According to DFT (r2SCAN), tetragonal ZrTi5W2Zn4 (I4/mmm, no. 139) has a volume of 16.1 Å³/atom.

According to DFT (r2SCAN), ZrTiTa4Mo6 (C2/m) (at 5 GPa) has a lattice constant a of 9.034 Å, a lattice constant b of 6.389 Å, a lattice constant c of 7.180 Å, a density of 12.15 g/cm³, a mean distance to the nearest neighbour of 2.755 Å and a shortest distance from Ta to its first shell of neighbours of 2.749 Å.

At the DFT (PBEsol) level, tetragonal Na2MgSiS4 (I-42m, no. 121) shows a static dielectric constant of 11.8.

At the HSEsol level, tetragonal PdAgAl2 (P4/mmm, no. 123) shows a calculated band gap of 0.00 eV.

According to BEEF-vdW, tetragonal LuSc2InN (P4/mmm, no. 123) has a density of states within about 0.2 eV of the Fermi level of 0.487 states/eV per atom.

At the HSE06+BSE level, orthorhombic Ca3MgO4 (Cmmm, no. 65) (-0.8% [001] uniaxial strain) shows a refractive index at 589 nm with excitons of 2.012.

At the DFT (r2SCAN) level, monoclinic Au2CdSiSe3Te (Cm, no. 8) shows a hole mass (harmonic mean over directions) of 0.413 m_e and a highest zone-centre vibration of the computed cell of 411.7 cm⁻¹.

At the DFT (PBEsol) level, rhombohedral La2RhAu (R3m, no. 160) shows a formation energy of -0.66 eV/atom.

According to r2SCAN+rVV10+SOC, orthorhombic Nb2CSi (Imm2, no. 44) has a formation energy of -0.30 eV/atom.

According to DFT (PBEsol), rhombohedral RbIrS2 (R-3m, no. 166) has a bulk modulus of 78 GPa.

According to RS-DDH, monoclinic InAl3P2Sb2 (Cm, no. 8) (-1% equibiaxial strain in (001)) has a calculated smallest direct gap of 1.631 eV.

At the hybrid DFT (HSE06) level, tetragonal CuHg2BS4 (I-4, no. 82) shows a lattice constant a of 5.459 Å, a lattice constant c of 10.37 Å, a density of 6.489 g/cm³, a mean distance to the nearest neighbour of 2.145 Å and a mean distance from Hg to its 4 nearest neighbours of 2.568 Å.

At the hybrid DFT (HSE06) level, rhombohedral PbIn4P4Se (R3m, no. 160) (fixed CdIn4P4Se cell) (remark: without LO-TO splitting) shows a highest zone-center phonon of 344 cm-1.

According to DFT (PBEsol), cubic BaPdF6 (Fm-3m, no. 225) has a shear modulus (Hill average) of 15.02 GPa, a Young's modulus (Hill average) of 40.59 GPa, an elastic constant C11 of 114.0 GPa, an elastic constant C12 of 11.14 GPa and an elastic constant C44 of 4.34 GPa.

According to DFT (r2SCAN), tetragonal RuIn2 (P4/mmm, no. 123) has a density of states within about 0.2 eV of the Fermi level of 0.423 states/eV per atom, a mean Fermi velocity of 7.790 10⁵ m/s, a Drude plasma energy (mean over directions) of 5.809 eV, a Drude plasma energy (in the basal plane) of 6.160 eV, a Drude plasma energy (along c) of 5.033 eV and a resistivity times mean free path, ρλ (mean over directions) of 12.00 10⁻¹⁶ Ω m².

At the hybrid DFT (HSE06) level, tetragonal MnIr2Al3 (P4/mmm, no. 123) (remark: doubtful: it relaxed to a cell whose proportions differ from the given one's by over 8%) shows a bulk modulus of 145 GPa.

According to PBEsol+D3, RbLiTeI6 (P312) (remark: doubtful: it relaxed to a cell whose proportions differ from the given one's by over 8%) has a hole mass (harmonic mean over directions) of 3.107 m_e, a shear modulus (Hill average) of 2.97 GPa, a Young's modulus (Hill average) of 8.36 GPa, an elastic constant C11 of 24.64 GPa and an elastic constant C12 of 15.88 GPa.

At the MACE-MPA-0 (machine-learned potential) level, tetragonal Pt2RhCu3 (P4/mmm, no. 123) shows a bulk modulus of 169 GPa.

According to hybrid DFT (HSE06), BeZn2CdTe4 (Pm) has a mean distance from the Be site to its 4 nearest neighbours of 2.492 Å.

According to DFT (r2SCAN), tetragonal HfZrTi2N4 (I4/mmm, no. 139) has a formation energy of -1.88 eV/atom.

According to hybrid DFT (HSE06), α-MoB (remark: without LO-TO splitting) has a highest zone-center phonon of 684 cm-1.

According to DFT (PBEsol), tetragonal Ti2ZnGa (P4/mmm, no. 123) (remark: without LO-TO splitting) has a highest zone-center phonon of 321 cm-1.

At the hybrid DFT (HSE06) level, Ce2N2Te (P-3m1) shows a calculated smallest direct gap of 1.075 eV.

According to DFT (PBEsol), monoclinic Y10PN (P2/m, no. 10) has a volume of 27.7 Å³/atom.

According to DFT (r2SCAN), zinc-blende BAs (+1.12% shear, axes [110] and [001]) has an energy relative to the unstrained cell of 0.845 meV/atom and a shear stress of 1.763 GPa.

According to DFT (r2SCAN), rhombohedral Co2NiGe2 (R3m, no. 160) (12 GPa) has a volume of 11.1 Å³/atom.

At the DFT (PBEsol) level, monoclinic Cs3KAuI2Cl (Pm, no. 6) shows a volume of 46.2 Å³/atom.

At the DFT (PBEsol) level, trigonal AgAlS2 (P3m1, no. 156) ((0001) biaxial strain, ε∥ = +3%, ε⊥ = 0) shows an energy relative to the unstrained cell of 17.18 meV/atom and a mean in-plane stress, positive in tension of 4.902 GPa.

At the DFT (r2SCAN) level, Hf2Ti2C (P-3m1) (on the lattice of Hf2Ti2O) shows a lowest optical phonon at the zone centre (negative if imaginary) of 83.49 cm⁻¹.

According to DFT (r2SCAN), tetragonal AuPd3 (I4/mmm, no. 139) (fixed AuCu3 cell) has a resistivity from phonons at 300 K (in the basal plane) of 4.942 μΩ cm, a resistivity from phonons at 300 K (along c) of 7.010 μΩ cm, an electron-phonon coupling constant λ of 0.196 and an electrons' mean free path at 300 K of 20.31 nm.

According to DFT (PBEsol), YAgS2 (C2) has a static dielectric constant of 16.3.

According to DFT (r2SCAN), CaCuAl4Ge2 (R-3m) (on the lattice of CaAuAl4Ge2) has a lowest optical phonon at the zone centre (negative if imaginary) of 79.93 cm⁻¹.